Calculated properties

crystal; space group; system; method; remark; result
hydroxylated (101) face of α-cristobalite SiO2 with 4.9 OH nm⁻² present as single silanols; -; "band of the antisymmetric Si-C stretch of CH3 bonded to Si (mixed with the rock of CH3 bonded to Si; one mode per cell) at the reacting site before the step O-SiMe3* + InMe3 → O-InMe2* + SiMe4 (earlier: SiMe3(NMe2) binds at O-H and loses NMe2 as HNMe2), supercell cross-section 1.6 nm²"; r2SCAN+rVV10; "such values missed their lab check in r2SCAN+rVV10; less sure, as it couples to atoms that were held"; "vibrational frequency in the harmonic approximation 694 cm⁻¹; ω_harm (D in place of H) 558 cm⁻¹"
β-Si3N4(0001) with 6.0 NH2 and 6.0 NH per nm²; -; band of the N-H stretch of NH bonded to two Si (one mode per cell) at the reacting site after the step N-H* + HfI4 → N-HfI3* + HI, 1.5 nm² cell; DFT-PBEsol; "such values missed their lab check in r2SCAN+rVV10; the product may have lower forms"; vibrational frequency in the harmonic approximation 3422 cm⁻¹
otherwise hydrogen-terminated Si(110) surface; -; loss peak (mostly the Si-H stretch of SiH bonded to three Si) in the infrared difference spectrum (after less before, reacting groups only, field normal to the surface, 20 cm-1 line width) of the step AsH3(g) → AsH2* + H* (at two bonded surface atoms (bare Ge and bare Ge)), supercell cross-section 1.3 nm²; r2SCAN+rVV10; the product may have lower forms; vibrational frequency in the harmonic approximation 2139 cm⁻¹
clean AlN(10-10); -; "band of the antisymmetric deformation of CH3 bonded to N (mixed with the umbrella of CH3 bonded to N; 17 modes per cell) at the reacting site after the step Hf(NMe2)4 → Hf(NMe2)3* + NMe2*, supercell cross-section 0.9 nm²"; HSE06-D3(BJ); the product may have lower forms; intensity-weighted band centre (harmonic) 1487 cm⁻¹
hydroxylated α-Al2O3(0001) slab bearing 15.3 bridging OH per square nanometer of surface; -; gain peak (mostly the bend of CH bonded to two C and Ru) in the infrared difference spectrum (after less before, reacting groups only, field normal to the surface, 20 cm-1 line width) of the step O-H* + Ru(EtCp)2 → O-Ru(EtCp)* + EtCpH, supercell cross-section 1.4 nm²; r2SCAN+rVV10; "such values missed their lab check in r2SCAN+rVV10; the product may have lower forms"; vibrational frequency in the harmonic approximation 1234 cm⁻¹
zinc-blende GaAs; F-43m; As on Ga's site next to C on As's site, charge +1, C3v symmetry, local vibrational mode: the highest of 2, 2-fold degenerate; RPBE at r2SCAN's lattice; -; ω_harm (64-site cell, 1 k-point) 526 cm⁻¹
hexagonal La2O3; P-3m1; Al on La's site next to Ge on La's site, charge -1, C1 but nearly Cs symmetry, local vibrational mode: the 3rd highest of 4, mainly a stretch of O-Al; RPBE at r2SCAN's lattice; its lab check passed, but had no case like this; vibrational frequency in the harmonic approximation 632 cm⁻¹
amorphous InGaZnO4 with 6.9 OH per nm²; -; "band of the W-F stretch of F bonded to W (mixed with the bend of OH bonded to Ga and W; the higher in wavenumber of 2 such; one mode per cell) at the reacting site after the step O-H* + WF6 → O-WF5* + HF, 1.2 nm² cell"; rev-vdW-DF2; "such values missed their lab check in r2SCAN+rVV10; one small patch, and a learned potential made the glass; the product may have lower forms"; vibrational frequency in the harmonic approximation 649 cm⁻¹
m-HfO2(-111) surface without adsorbates; -; "gain peak (mostly the symmetric C-H stretch of CH3 bonded to Si; the higher in wavenumber of 2 such) in the infrared difference spectrum (after less before, reacting groups only, field normal to the surface, 20 cm-1 line width) of the step SiMe3Cl → SiMe3* + Cl*, supercell cross-section 1.3 nm²"; r2SCAN+rVV10; "such values missed their lab check in r2SCAN+rVV10; the product may have lower forms"; vibrational frequency in the harmonic approximation 3013 cm⁻¹
clean (110) surface of molybdenum; -; "band of the twist of NH2 bonded to Mo and N (mixed with the rock of NH2 bonded to Mo and N; one mode per cell) at the reacting site after the step N2H4 → NHNH2* + H* (N2H4 dissociates at a bond to H), supercell cross-section 1.1 nm²"; DFT-PBEsol; "such values missed their lab check in r2SCAN+rVV10; the product may have lower forms"; vibrational frequency in the harmonic approximation 1185 cm⁻¹
clean (0001) surface of ruthenium; -; band of the antisymmetric Ru-O stretch of O bonded to three Ru (3 modes per cell) at the reacting site after the step RuO4 → RuO3* + O*, supercell cross-section 1.0 nm²; r2SCAN+rVV10; "such values missed their lab check in r2SCAN+rVV10; the product may have lower forms"; intensity-weighted band centre (harmonic) 425 cm⁻¹
hexagonal gallium nitride; -; Ga vacancy defect next to a S dopant on a N site, charge -2, Cs symmetry, local vibrational mode: the 3rd highest of 4, in a phonon gap; RPBE at r2SCAN's lattice; its lab check passed, but had no case like this; vibrational frequency in the harmonic approximation 385 cm⁻¹